First-principles data

Q: What does DFT (PBEsol) give for a (110) surface slab of RuMnNbTi (approx. thickness 9 Å, Co instead of the outermost Mn)?
A: The mean distance to the nearest neighbour is 2.533 Å, the height between the outermost atoms is 6.553 Å and the distance from a replaced site to the nearest atom of the rest of the film is 2.406 Å.

Q: What does DFT (r2SCAN) give for the (0 0 1) tetragonal CdTl₂GeSe₄ surface (I4̄2m) (16.7 Å slab)?
A: The mean distance to the nearest neighbour is 2.641 Å, the distance between the film's outermost nuclei is 16.42 Å and the shortest distance between two atoms is 2.332 Å.

Q: What does hybrid DFT (HSE06) give for the (1 0 0) tetragonal HfBa₂Se₄ surface (I4/mmm) (7.7 Å slab)?
A: The mean distance to the nearest neighbour is 2.777 Å, the distance between the film's outermost nuclei is 5.775 Å and the shortest distance between two atoms is 2.484 Å.

Task: estimate the hybrid DFT (HSE06) result for the (1 0 0) monoclinic CrInScF₆ surface (C2) (11.6 Å slab).
Answer: mean distance to the nearest neighbour 2.008 Å, distance between the film's outermost nuclei 11.03 Å and shortest distance between two atoms 1.864 Å

Task: estimate the DFT (r2SCAN) result for the (0 0 1) surface of orthorhombic TiO₂ (titanium(IV) oxide) (Pnma) (9.0 Å slab).
Answer: mean distance to the nearest neighbour 1.845 Å, distance between the film's outermost nuclei 7.794 Å and shortest distance between two atoms 1.789 Å

Q: What does DFT (PBEsol) give for the (001) surface of rock-salt AgF (Fm-3m) (4.9 Å film)?
A: The mean distance to the nearest neighbour is 2.450 Å, the distance between the film's outermost nuclei is 2.721 Å and the shortest distance between two atoms is 2.450 Å.

Task: estimate the DFT (PBEsol) result for the (112̄0) rhombohedral BiLi₂RbCl₆ surface (R3̄) (13.1 Å slab).
Answer: mean distance to the nearest neighbour 2.555 Å and shortest distance between two atoms 2.289 Å

Task: estimate the DFT (r2SCAN) result for the (112̄0) rhombohedral Pt₃Co surface (R3̄m) (5.4 Å slab).
Answer: mean distance to the nearest neighbour 2.530 Å, distance between the film's outermost nuclei 3.994 Å and shortest distance between two atoms 2.456 Å

Q: What does r2SCAN+rVV10 give for a sheet of WTe2 (Pmn21) (1 layer)?
A: The mean distance to the nearest neighbour is 2.741 Å, the height between the outermost atoms is 4.149 Å, the lattice constant a is 3.487 Å and the lattice constant b is 6.277 Å.

Task: estimate the hybrid DFT (HSE06) result for the (11-20) surface of MgPb2SSe2 (P3m1) (8.2 Å film).
Answer: mean distance to the nearest neighbour 2.653 Å, distance between the film's outermost nuclei 6.745 Å and shortest distance between two atoms 2.440 Å

Task: estimate the HSE06+D3 result for an isolated sheet of trigonal Hf₃S₄Se₂ (P31m) (2-layer-thick film).
Answer: mean distance to the nearest neighbour 2.561 Å, height between the outermost atoms 9.221 Å and mean spacing of the layers 6.208 Å

Task: estimate the DFT (r2SCAN) result for the (1 0 1) tetragonal Zn₅Cu₄Ag surface (P4/mmm) (11.2 Å slab).
Answer: mean distance to the nearest neighbour 2.527 Å, distance between the film's outermost nuclei 10.16 Å and shortest distance between two atoms 2.452 Å